Calculated properties

## Tl2CdSnSe4 (I-42m)
HSEsol results
magnetic moment: 0.00 μB per atom

## CsTiVF6 (Imma), transition: Curie
r²SCAN fit to orders, mean field results
mean-field Curie temperature from energy mapping: 132 K

## LaP5 (P2_1/m)
DFT-r2SCAN results
cell volume per atom: 22.1 Å3/atom

## Be2Os2V3 (Cmm2)
DFT-r2SCAN results
formation energy from the elements: -0.24 eV atom⁻¹